Compound, Space group, System, Theory, Bulk elastic modulus [GPa]
trigonal LiZnBe₃AsTe₃, "P3m1, No. 156", -, DFT-r2SCAN, 50
monoclinic La₄Ni₃IrAl₄, "Pm, No. 6", -, r2SCAN+rVV10, 88
hexagonal germanium ditelluride, "P6₃mc, No. 186", -, r2SCAN+D4, 24
rhombohedral KPa₂ScP₄, "R3̄m, No. 166", -, DFT-r2SCAN, 61
tetragonal Be₄Zn₂As₂Te₃, "I4̄m2, No. 119", -, DFT-r2SCAN, 65
monoclinic Cd₄Ni₃O₁₀, "P2₁/c, No. 14", -, DFT-r2SCAN, 133
monoclinic HfZr₂Ni₂, "C2/m, No. 12", -, DFT-r2SCAN, 130
LiTlMg2Zn4S8, P-42m, -, r2SCAN+rVV10, 64
orthorhombic YMg₇, "Cmcm, No. 63", non-spin-polarized, DFT-r2SCAN, 42
orthorhombic lutetium monosilicide, "Pnma, No. 62", -, DFT-r2SCAN, 101
rhombohedral Mg₇HfSn₇GeF₄₈, "R3, No. 146", -, DFT-r2SCAN, 19
cubic Ho₈Ir₇Si, "Pm3̄m, No. 221", -, DFT-r2SCAN, 136
Ba3Pb6Te2Se7, P-31m, -, r2SCAN+rVV10, 47
tetragonal Ca₂Ru₂Al₂B, "I4/mmm, No. 139", -, DFT-PBEsol, 79
orthorhombic Hf₈Ge₄Si₆SbTe, "Amm2, No. 38", -, DFT-r2SCAN, 125
hexagonal ThCoAlH₂, "P6₃/mmc, No. 194", -, DFT-r2SCAN, 115